formula  space group  theory  per-atom electron population of the occupied O(2p) states  O 2p-band center vs. VBM (occupied states) [eV]
CaO2  Pna21  r²SCAN  4.7  -2.92